Computed values

formula; space group; system; functional; result
CaGe2O5; P-1; Zn substituting for Ge (site 3 of 3), 1 in 8; DFT (PBEsol); ΔE_sub 4.57 eV
YMnPdSi2; -; thin film exposing the (100) face, about 8 Å thick, with Cu for the outermost Mn; hybrid DFT (HSE06); calculated band-gap energy 0.00 eV